{"compound": "bare (100) face of TiN", "system": "(2,4-dimethylpentadienyl)(ethylcyclopentadienyl)ruthenium adsorbed on a full inhibitor layer of bis(dimethylamino)dimethylsilane (bound by SiMe2(NMe2)2 → SiC4H12N* + C2H6N*; 1.1 per nm²), less one molecule per cell,, 1.78 nm² cell", "method": "optB88-vdW//r²SCAN+rVV10", "remark": "not checked against measurements; its electronic state is in doubt", "non-dissociative adsorption energy (negative if bound) [eV]": -1.29}
{"compound": "non-crystalline HfO2 with 6.7 surface OH groups per square nanometer", "system": "pivalic acid adsorbed, 1.19 nm² cell", "method": "optB88-vdW//r²SCAN+rVV10", "remark": "not checked against measurements; one patch of a glass that a learned potential made", "non-dissociative adsorption energy (negative if bound) [eV]": -1.57}